- Zn2OCl2 (P-3m1): rVV10 energy of formation -1.2 eV per atom
- CsInBr2 (R-3m, no. 166): RPA@r2SCAN energy of formation -1.5 eV per atom
- Na4Ni3Pd3 (Cm, no. 8): HSE06 hybrid DFT (remark: doubtful) energy of formation 0.0 eV per atom
- PdAl2 (Fm-3m, no. 225): rSCAN (remark: doubtful: it includes the strain energy of another functional's geometry) energy of formation -0.6 eV per atom
- Ag6TeSe6 (R-3m): HSE06 hybrid DFT energy of formation 0.0 eV per atom
- Pb5S4Se (R-3m): PET-OMAD-S (machine-learned potential) energy of formation -0.5 eV per atom
- α-ZrSi (Pnma): AM05 (remark: doubtful: it includes the strain energy of another functional's geometry) energy of formation -1.0 eV per atom [measured: formation enthalpy = -37 kcal/mol (FeB type, 298 K)]
- Mo2GaC MAX phase (P63/mmc): DFT (PBEsol) energy of formation -0.2 eV per atom